Calculated properties

| Compound | Symmetry | Functional | net magnetic moment μ [μ_B/atom] |
|---|---|---|---|
| VCu₂Zn₃ | P4/mmm, No. 123 | r2SCAN meta-GGA | 0.00 |